DFT results

* a-InGaZnO4 obtained at a quenching rate of 270 K ps⁻¹, Zn atom (bonded to 4 O at 1.91 to 2.06 Å), defect-free, melt-quenched sample 8: HSE06 on r2SCAN geometries (remark: such values missed their lab check; a learned potential made the glass) zinc-67 quadrupolar coupling C_Q -23.9 MHz
* model SiOCH: methylated a-SiO2, 2.8 Si-CH3 nm⁻², 1.4 OH nm⁻², (ethylcyclopentadienyl)(pyrrolyl)ruthenium adsorbed on a full inhibitor layer of acetic acid (bound by AcOH + OH* → C2H3O2* + H2O; 0.7 per nm²), A = 1.45 nm², P = 10 Pa: transition-state theory on ωB97M-V//r2SCAN+rVV10 (remark: not checked against measurements; one patch of a glass that a learned potential made; the slab may have a lower form; with estimated vibrations) log10 θeq of the intact molecule at 250 °C, neglecting reactions -7.8